{"compound": "β-Ga2O3", "space_group": "C2/m", "system": "S on O's site, threefold (two octahedral Ga neighbors) O site, neutral, 1e20 defects/cm³", "method": "PBEsol (partly with r2SCAN force constants) + T-matrix and Boltzmann transport", "remark": "the same calculation in r2SCAN missed its lab check", "mean inverse phonon lifetime at 1.5 THz from the defect mass difference alone [ns⁻¹]": 0.024, "mean inverse phonon lifetime at 2 THz from the defect mass difference alone [ns⁻¹]": 0.090, "mean inverse phonon lifetime at 3 THz from the defect mass difference alone [ns⁻¹]": 0.36, "mean inverse phonon lifetime at 4 THz from the defect mass difference alone [ns⁻¹]": 4.3, "mean inverse phonon lifetime at 6 THz from the defect mass difference alone [ns⁻¹]": 14}
{"compound": "4H-SiC", "space_group": "P63mc", "system": "Be on C's site, 4H polytype, quasi-cubic (k) C site, charge +4, Be relaxed off the site, like an interstitial beside a vacancy, no free-carrier scattering, 1e20 defects/cm³", "method": "r2SCAN + T-matrix and Boltzmann transport", "remark": "this method missed its lab check on dopants that give free carriers", "mean inverse phonon lifetime at 2 THz from the defect mass difference alone [ns⁻¹]": 0.00079, "mean inverse phonon lifetime at 3 THz from the defect mass difference alone [ns⁻¹]": 0.0040, "mean inverse phonon lifetime at 4 THz from the defect mass difference alone [ns⁻¹]": 0.013, "mean inverse phonon lifetime at 6 THz from the defect mass difference alone [ns⁻¹]": 0.070, "mean inverse phonon lifetime at 8 THz from the defect mass difference alone [ns⁻¹]": 0.27, "mean inverse phonon lifetime at 12 THz from the defect mass difference alone [ns⁻¹]": 0.49}
{"compound": "zincblende GeSi", "space_group": "F4̄3m", "system": "Mg_Si, ordered structure, -2 charge state, defect concentration 1×10²⁰ cm⁻³, electron-phonon scattering neglected", "method": "HSE06 (partly with r2SCAN force constants) + T-matrix and Boltzmann transport", "remark": "the same calculation in r2SCAN missed its lab check on dopants that give free carriers; the change in the bonds probably reaches beyond the atoms calculated; the real, disordered material conducts heat much less well", "mean inverse phonon lifetime at 0.5 THz from the defect mass difference alone [ns⁻¹]": 2.5e-05, "mean inverse phonon lifetime at 1 THz from the defect mass difference alone [ns⁻¹]": 0.00043, "mean inverse phonon lifetime at 1.5 THz from the defect mass difference alone [ns⁻¹]": 0.0024, "mean inverse phonon lifetime at 2 THz from the defect mass difference alone [ns⁻¹]": 0.0097, "mean inverse phonon lifetime at 3 THz from the defect mass difference alone [ns⁻¹]": 0.12, "mean inverse phonon lifetime at 4 THz from the defect mass difference alone [ns⁻¹]": 0.15}
{"compound": "diamond (C)", "system": "N_C, 1E20 defects/cc, defect charge -1, free-carrier scattering off", "method": "HSE06 (partly with r2SCAN force constants) + T-matrix and Boltzmann transport", "remark": "the same calculation in r2SCAN missed its lab check on dopants that give free carriers; from a small supercell, whose images affect the defect strongly", "mean inverse phonon lifetime at 4 THz from the defect mass difference alone [ns⁻¹]": 0.0011, "mean inverse phonon lifetime at 6 THz from the defect mass difference alone [ns⁻¹]": 0.0060, "mean inverse phonon lifetime at 8 THz from the defect mass difference alone [ns⁻¹]": 0.021, "mean inverse phonon lifetime at 12 THz from the defect mass difference alone [ns⁻¹]": 0.14, "mean inverse phonon lifetime at 16 THz from the defect mass difference alone [ns⁻¹]": 0.76, "mean inverse phonon lifetime at 24 THz from the defect mass difference alone [ns⁻¹]": 2.7}
{"compound": "wurtzite GaN", "system": "Co_Ga, 1 × 10^20 defects per cm^3, each with charge -1 and 3 unpaired electrons, no phonon scattering by free carriers", "method": "HSE06 (partly with r2SCAN force constants) + T-matrix and Boltzmann transport", "remark": "the same calculation in r2SCAN missed its lab check on dopants that give free carriers; leaves out scattering by the defect's spin or reorientation", "mean inverse phonon lifetime at 1 THz from the defect mass difference alone [ns⁻¹]": 0.0010, "mean inverse phonon lifetime at 1.5 THz from the defect mass difference alone [ns⁻¹]": 0.0054, "mean inverse phonon lifetime at 2 THz from the defect mass difference alone [ns⁻¹]": 0.018, "mean inverse phonon lifetime at 3 THz from the defect mass difference alone [ns⁻¹]": 0.10, "mean inverse phonon lifetime at 4 THz from the defect mass difference alone [ns⁻¹]": 0.50, "mean inverse phonon lifetime at 6 THz from the defect mass difference alone [ns⁻¹]": 3.7}
{"compound": "β-Si3N4", "space_group": "P63/m", "system": "H on N's site, 2c (on the threefold axis) N site, neutral, H relaxed off the site, 1e20 defects/cm³", "method": "r2SCAN + T-matrix and Boltzmann transport", "remark": "this method missed its lab check; this method makes the pure crystal's conductivity far too high; rough, as an atom is too loosely held to be harmonic", "mean inverse phonon lifetime at 2 THz from the defect mass difference alone [ns⁻¹]": 0.026, "mean inverse phonon lifetime at 3 THz from the defect mass difference alone [ns⁻¹]": 0.17, "mean inverse phonon lifetime at 4 THz from the defect mass difference alone [ns⁻¹]": 0.33, "mean inverse phonon lifetime at 6 THz from the defect mass difference alone [ns⁻¹]": 2.1, "mean inverse phonon lifetime at 8 THz from the defect mass difference alone [ns⁻¹]": 9.1, "mean inverse phonon lifetime at 12 THz from the defect mass difference alone [ns⁻¹]": 16}